DFT results

According to HSE06, AuKO₂ in No. 47 has an E_f of -0.7 eV atom⁻¹.
According to r2SCAN+U, honeycomb layered Co₂Na₃SbO₆ has an E_f of -1.7 eV atom⁻¹.
At the HSE06 level, SrCaAg2As2 in P-3m1 shows an E_f of -0.9 eV atom⁻¹.
At the r²SCAN level, Be₂TlF₅ in No. 213 shows an E_f of -3.1 eV atom⁻¹.
At the r2SCAN+U level, Fe₉Li₁₀O₁₉ in No. 2 shows an E_f of -1.9 eV atom⁻¹.
According to r²SCAN, LaOS in No. 64 has an E_f of -2.9 eV atom⁻¹.
According to r²SCAN, BiTlF₄ in No. 166 has an E_f of -2.4 eV atom⁻¹.
According to r²SCAN, LaSbOSe₂ in No. 111 has an E_f of -1.9 eV atom⁻¹.